Formula	Symmetry	System	Functional	Energy of cleavage [J/m²]
monoclinic WMoS2Te2	P2/m, No. 10	2D slab, 3-layer stack	HSE06+D3	0.4
trigonal RhPCl2	P3m1, No. 156	2D slab, 3-layer stack	PET-OMat-S+D3(BJ) (machine-learned potential)	0.2
Ti3Te2	I4/mmm	sheet, 1 layer	r²SCAN+D3(BJ)	0.6
triclinic TeSeF	P-1, No. 2	2D slab, 1L nanosheet	rVV10	0.4